Simulation summary

| Crystal | Symmetry | System | Method | Remark | Result |
|---|---|---|---|---|---|
| TaVS₂Se₂ | - | two-dimensional (2D) nanosheet | WC | - | total magnetic moment per atom 0.21 μB/atom |
| ordered Hg₀.₂₅Zn₀.₇₅S₀.₅Se₀.₅ | Amm2, #38 | - | DFT (PBEsol) | - | computed Eg^dir 0.691 eV |
| ordered Sn₀.₁₂₅Si₀.₈₇₅ | Amm2, #38 | - | MACE-MPA-0 (machine-learned potential) | - | volume 22.2 A^3/atom |
| perovskite KCoF3 | Pm-3m | - | DFT (PBE) | - | total magnetic moment per atom 0.00 μB/atom |
| Ti₄CdAlC₂ | P6̄m2, #187 | - | MACE-MPA-0 (machine-learned potential) | - | wavenumber of the lowest-lying optical phonon at the Brillouin zone centre (negative if imaginary) 59.02 cm⁻¹ |
| ordered CoGe₀.₅Si₀.₅ | P2₁, #4 | - | DFT-LDA | doubtful: it includes the strain energy of another functional's geometry | formation energy -0.50 eV per atom |
| PbCdS₂ | P3m1, #156 | P = 1.5 GPa | DFT (PBE) | - | dilatation ΔV/V -3.578 % |
| CaIn2Si2 | P4mm | -1% biaxial strain in the (001) plane | DFT (PBEsol) | - | volume 26.7 A^3/atom |
| LiBaAs | P6̄m2, #187 | +1.2% (0001) biaxial strain | RPBE | - | volume 29.4 A^3/atom |
| SrPbHf₂O₆ | P4/mmm, #123 | - | DFT (PBE) | - | formation energy -2.94 eV per atom |
| MnCoPdNi | Pmm2, #25 | -3% (001) biaxial strain | WC | - | N(E) within ~0.2 eV of EF 0.844 states/eV per atom; avg. Fermi velocity vF 2.641 10⁵ m/s; spin polarization near EF -44.81 %; maximum local spin moment 3.300 μB |
| La₅N₄Sb | C2/m, #12 | -1.5% (010) biaxial strain | DFT (PBEsol) | - | volume 21.6 A^3/atom |